Simulation summary

[collision-limit rate theory on ωB97M-V//ωB97X-D3(BJ)] gas-phase abstraction Si(CH3)3(N(CH3)2) + Br → Si(CH2)(CH3)2(N(CH3)2) + HBr (remark: no saddle was found, and the real rate may be far lower): log10 of an upper limit on the rate constant (cm³ molecule⁻¹ s⁻¹) at 100 °C in the high-pressure limit = -17.0, log10 of an upper limit on the rate constant (cm³ molecule⁻¹ s⁻¹) at 200 °C in the high-pressure limit = -15.1, log10 of an upper limit on the rate constant (cm³ molecule⁻¹ s⁻¹) at 300 °C in the high-pressure limit = -13.7, log10 of an upper limit on the rate constant (cm³ molecule⁻¹ s⁻¹) at 400 °C in the high-pressure limit = -12.8
[DD-r2SCAN] w-aluminium nitride, Be-Zn pair (Be_Al–Zn_Al), most favourable atomic arrangement for each defect charge (remark: the pair may not be bound; not checked against measurements): charge-state -2 relaxation volume, Fermi level pinned to the valence band edge = 0.8 Å3, relaxation volume of the defect with charge -2, electron chemical potential at the CBM = -13.2 Å3, linear strain dependence of the formation energy under in-plane biaxial tension on (001), defect charge -2, Fermi level pinned at the valence band edge = -224 meV/%, strain derivative of the defect formation energy for uniaxial stress along [100] (tensile strain positive), charge state -2, EF at the VBM, minimum over defect orientations = -82 meV/%, formation energy change per unit tensile strain under [100] uniaxial stress, highest value over orientations, q = -2, EF at the valence band maximum = -79 meV/%
[binary-encounter-Bethe (BEB) theory on G0W0 levels//ωB97X-D3(BJ)] gaseous SbMe2(NiPr2), name: (diisopropylamido)dimethylantimony (remark: not checked against measurements): total electron-impact ionization cross section at 8 eV = 0.0560 Å², total electron-impact ionization cross section at 10 eV = 0.830 Å², total electron-impact ionization cross section at 12 eV = 2.02 Å², total electron-impact ionization cross section at 15 eV = 5.41 Å², total electron-impact ionization cross section at 20 eV = 12.9 Å², total electron-impact ionization cross section at 30 eV = 23.2 Å²
[HSE06-D3(BJ)//r2SCAN+rVV10] fluorinated (110) surface of rutile GeO2, with terminal and bridging F at 5.6 and 5.6 nm⁻² respectively, etch step *GeF + HCl(g) → *GeF-Cl + H (on 1 O) (HCl splitting its H-Cl bond), 1.07 nm² supercell (remark: not checked against measurements; other bonds change too; sensitive to the slab's thickness): product energy relative to the separated reactants = 1.51 eV